Crystal & Symmetry & Theory & Result \\
\hline
AlInCaSr & F-43m, no. 216 & DFT (r2SCAN) & partial DOS of Sr 4d states at E$_F$ per eV and Sr atom 0.34; partial DOS of Ca 3d states at E$_F$ per eV and Ca atom 0.40; partial DOS of In 5s states at E$_F$ per eV and In atom 0.046; partial DOS of In 5p states at E$_F$ per eV and In atom 0.47; partial DOS of Al 3p states at E$_F$ per eV and Al atom 0.61 \\
Pd$_3$NiTiZr$_2$As$_4$ & Pm, no. 6 & DFT (r2SCAN) & partial DOS of Zr 4d states at E$_F$ per eV and Zr atom 0.26; partial DOS of Ti 3d states at E$_F$ per eV and Ti atom 0.63; partial DOS of Ni 3d states at E$_F$ per eV and Ni atom 0.22; partial DOS of Pd 4d states at E$_F$ per eV and Pd atom 0.085; partial DOS of As 4s states at E$_F$ per eV and As atom 0.006; partial DOS of As 4p states at E$_F$ per eV and As atom 0.077 \\
AuPtScY & F-43m, no. 216 & DFT (r2SCAN) & partial DOS of Y 4d states at E$_F$ per eV and Y atom 0.61; partial DOS of Sc 3d states at E$_F$ per eV and Sc atom 0.76; partial DOS of Pt 5d states at E$_F$ per eV and Pt atom 0.25; partial DOS of Au 5d states at E$_F$ per eV and Au atom 0.10 \\
Pd$_2$SrSi & Pmmn, no. 59 & DFT (r2SCAN) & partial DOS of Sr 4d states at E$_F$ per eV and Sr atom 0.24; partial DOS of Pd 4d states at E$_F$ per eV and Pd atom 0.20; partial DOS of Si 3p states at E$_F$ per eV and Si atom 0.49 \\
ZnNi$_{14}$Ti & P4/mmm, no. 123 & DFT (r2SCAN) & partial DOS of Ti 3d states at E$_F$ per eV and Ti atom 0.54; partial DOS of Ni 3d states at E$_F$ per eV and Ni atom 1.08; partial DOS of Zn 3d states at E$_F$ per eV and Zn atom 0.017 \\
SnLa$_4$As$_2$Te & P2/m, no. 10 & r2SCAN+rVV10 & partial DOS of La 5d states at E$_F$ per eV and La atom 0.24; partial DOS of La 4f states at E$_F$ per eV and La atom 0.036; partial DOS of Sn 5s states at E$_F$ per eV and Sn atom 0.001; partial DOS of Sn 5p states at E$_F$ per eV and Sn atom 0.51; partial DOS of As 4s states at E$_F$ per eV and As atom 0.001; partial DOS of As 4p states at E$_F$ per eV and As atom 0.059 \\
CrInTe$_4$ & C2/m, no. 12 & r2SCAN+rVV10 & partial DOS of In 5s states at E$_F$ per eV and In atom 0.043; partial DOS of In 5p states at E$_F$ per eV and In atom 0.14; partial DOS of Cr 3d states at E$_F$ per eV and Cr atom 0.27; partial DOS of Te 5s states at E$_F$ per eV and Te atom 0.017; partial DOS of Te 5p states at E$_F$ per eV and Te atom 0.66 \\
MnLaBaS$_4$ & Cmcm, no. 63 & DFT (r2SCAN) & partial DOS of Ba 5d states at E$_F$ per eV and Ba atom 0.022; partial DOS of La 5d states at E$_F$ per eV and La atom 0.018; partial DOS of La 4f states at E$_F$ per eV and La atom 0.010; partial DOS of Mn 3d states at E$_F$ per eV and Mn atom 0.25; partial DOS of S 3p states at E$_F$ per eV and S atom 0.13 \\